formula  system  theory  remark  mean energy of the majority-spin Mo d level in the conduction band (above the valence band edge) [eV]  bottom of the majority-spin Mo d level in the conduction band (above the valence band edge) [eV]  top of the majority-spin Mo d level in the conduction band (above the valence band edge) [eV]  filling of the majority-spin Mo d level in the conduction band [%]  share on Mo of the majority-spin Mo d level in the conduction band [%]
α-Ga2O3 (R-3c) with Mo/(Mo+Ga) = 3.12% (1.3×10²¹ cm⁻³)  regularly spaced neutral dopants, constrained to the pristine r2SCAN cell, no SO coupling  LAK on r2SCAN geometries  not checked against measurements  7.07  6.87  7.25  0.0  38